α-cristobalite SiO2(101) slab bearing 4.9 single silanols (≡Si-OH) per square nanometer of surface, band of the O-H stretch of weakly hydrogen-bonded OH bonded to Si (one mode per cell) at the reacting site after the step O-HfCl3* + H2Se → O-HfCl2(SeH)* + HCl (earlier: HfCl4 binds at O-H and loses Cl as HCl), 1.6 nm² cell by PBEsol (remark: the product may have lower forms) → mean bond length ⟨r⟩ of the stretching bonds 0.998 angstrom